DFT results

[dielectric-dependent PBE0] amorphous Al0.8Ca0.2O0.85N0.37 on 4H-SiC (remark: a learned potential made the glass): calculated insulator gap = 5.005 eV
[r2SCAN+rVV10] Ru₂B₃ (101̄2) grown on BaWO₄ (101) (remark: this method failed a lab check: work of separation): work of separation = 1.04 J/m²
[r2SCAN+rVV10] Sr₃Sn₂O₇ (100) grown on ZnSe (100): work of separation = 1.02 J/m², shortest distance across = 1.93 Å, interface dipole = -2.53 eV
[r2SCAN+rVV10 with HSE06 band edges] P4/mmm TiAlN2(001) [rock salt (100)] on P43212 Cu2S(101) (remark: this method failed a lab check: a barrier's change between two metals on one substrate): electron barrier = 0.39 eV, hole barrier = 0.92 eV
[DFT-r2SCAN] Ga replacing Ge or Si at the interface between Ge and the Si(110) substrate, at a coverage of 1.59 × 10¹⁴ atoms cm⁻²: energy relative to the main interface site (in place of Ge, in the second atomic layer of Ge) = 0.00 eV, energy relative to the main interface site (in place of Ge, in the interior of Ge) = -0.07 eV
[r2SCAN+rVV10] Fm-3m Pd(110) on Pna21 MgGeN2(010) (remark: this method failed a lab check: work of separation): work of separation = 2.26 J/m²
[a dielectric-dependent hybrid+SOC] interface of KNbO₃ with Ba₀.₅Sr₀.₅Hf₀.₇₅Ti₀.₂₅O₃, strained to Ba₀.₅Sr₀.₅Hf₀.₇₅Ti₀.₂₅O₃ (001) (remark: this method failed a lab check: barrier for electrons): electron barrier from the first layer into the second = 1.347 eV
[r2SCAN with HSE06 band edges] PtSn2 on 6H-SiC(0001) (remark: this method failed its lab check): electron barrier = 1.16 eV, hole barrier = 1.75 eV
[r2SCAN+rVV10] Zr-terminated SrZrO₃ (101)/Mo (110) interface: spacing = 1.78 Å
[DFT-HSE06] Ni in place of Ti at the interface of C49-TiSi2(021) on Si(110), 1.19×10¹⁴ per cm² (remark: another sort of site lies lower; a nearly equal site gives another shift; the contact is strongly strained; an idealized interface; the same calculation in r2SCAN failed its lab check): segregation energy (from the interior of C49-TiSi2) = -1.19 eV
[r2SCAN+rVV10 with HSE06 band edges] Mg(0001) on YF3(001) (β-YF3 structure): electron barrier = 2.68 eV
[r2SCAN+rVV10] Ta₂Se₃ (101̄) grown on Co₂MnSi (110): work of separation = 1.27 J/m², shortest distance across = 2.38 Å, contact potential = -0.17 eV